vacancy-compensated Ba-doped Pca2₁ HfO2, Ba on 6.25% of cation sites and vacancies on 3.12% of O sites, (111) film at 0% biaxial strain, one quasi-random Hf30Ba2O62 cell, single domain, axis 1 the long one and 3 along the polarization as counted from fluorite by r²SCAN (remark: not checked against measurements) -> piezoelectric coefficient e33 -1.37 C/m2, piezoelectric coefficient e31 -1.88 C/m2, piezoelectric coefficient e32 -1.84 C/m2, piezoelectric coefficient e15 -0.44 C/m2, piezoelectric coefficient e24 0.41 C/m2
silicon-doped Hf0.75Zr0.25O2 in the polar Pca2_1 phase, Si on 3.12% of cation sites, stress-free, one quasi-random Hf23Zr8SiO64 cell, single domain, axis 1 the long one and 3 along the polarization as counted from fluorite by r2SCAN+rVV10 (remark: not checked against measurements) -> piezoelectric coefficient e33 -1.58 C/m2, piezoelectric coefficient e31 -1.97 C/m2, piezoelectric coefficient e32 -1.51 C/m2, piezoelectric coefficient e15 -0.41 C/m2, piezoelectric coefficient e24 1.02 C/m2
cation-codoped polar orthorhombic Hf0.5Zr0.5O2 containing Ca (6.25% of cation sites) and Ta (12.5% of cation sites), stress-free, one quasi-random Hf13Zr13Ta4Ca2O64 cell, single domain, axis 1 the long one and 3 along the polarization as counted from fluorite by r2SCAN+rVV10 (remark: not checked against measurements) -> piezoelectric coefficient e33 -1.67 C/m2, piezoelectric coefficient e31 -1.81 C/m2, piezoelectric coefficient e32 -1.69 C/m2, piezoelectric coefficient e15 -0.19 C/m2, piezoelectric coefficient e24 0.76 C/m2
Ga-substituted wurtzite Zn0.67Mg0.33O (cation-site fraction 4.17%) with compensating cation vacancies (cation-site fraction 2.08%), stress-free, one quasi-random Zn29Mg16Ga2O48 cell, single domain by GGA-PBEsol (remark: not checked against measurements) -> piezoelectric coefficient e33 1.43 C/m2, piezoelectric coefficient e31 -0.63 C/m2, piezoelectric coefficient e15 -0.45 C/m2, e31,f piezoelectric coefficient of a substrate-clamped film -1.41 C/m2
w-GaN with 2.08% P on the anion sublattice, stress-free, Ga48PN47 cell, single domain by HSE (remark: not checked against measurements) -> piezoelectric coefficient e33 0.73 C/m2, piezoelectric coefficient e31 -0.40 C/m2, piezoelectric coefficient e15 -0.28 C/m2, e31,f piezoelectric coefficient of a substrate-clamped film -0.57 C/m2
wurtzite ZnS with Ca on 4.17% of the cation sites, stress-free, one quasi-random Zn46Ca2S48 cell, single domain by GGA-PBEsol (remark: not checked against measurements) -> piezoelectric coefficient e33 0.28 C/m2, piezoelectric coefficient e31 -0.18 C/m2, piezoelectric coefficient e15 -0.12 C/m2, e31,f piezoelectric coefficient of a substrate-clamped film -0.28 C/m2